First-principles data

| Formula | Symmetry | System | Functional | Remark | Result |
|---|---|---|---|---|---|
| vacancy-ordered double perovskite rubidium hexaiodotellurate | P4/mnc | neutral vacant I site (3-fold site), supercell size: 36 atoms | LDA | - | total spin moment per cell 1 Bohr magnetons; maximum site-projected spin moment 0.484 Bohr magnetons |
| Pd4In3Al | P4/mmm | - | SevenNet-0 (machine-learned potential) | - | average volume per atom 17.2 Å^3/atom |
| Sr₂Ir₄ZnSn₃ | P-4m2 | neutral vacant Sr site, 30-atom supercell, referenced to the pure elements | r²SCAN+SOC | doubtful: it includes the strain energy of another functional's geometry | formation energy 3.83 eV |
| TiCoNi₄Al₄ | Cm | (0 1 0) surface plane, film 8.1 angstroms in thickness | vdW-DF2 | - | electronic DOS in a window of about ±0.2 eV centered on the Fermi energy 0.627 states/eV per atom |
| ScAu2Al | Fm-3m | (110) surface, 11.5 Å film | rev-vdW-DF2 | - | work function φ 4.23 eV |
| Rb₂TeO₂F₄ | I4/m | Ba-on-Rb substitution, site fraction 1/8 | GGA-PBEsol | - | substitutional energy -1.65 eV |
| SrScCuTe₃ | Cmcm | - | GAM | - | electron effective mass m* 0.66 m_e |
| Al₂GeSe | I-42d | S-on-Se substitution, site fraction 1/10 | vdW-DF-C09 | - | theoretical largest gap near EF 1.231 eV; theoretical HOMO-LUMO energy gap ΔEHL 1.231 eV |